DFT results

formula  space group  system  method  defect formation energy [eV]
CaI$_2$  Pnnm  H$_\text{i}^{×}$ center, in the calcium-rich limit, using a cell of 24 atoms  r²SCAN  2.19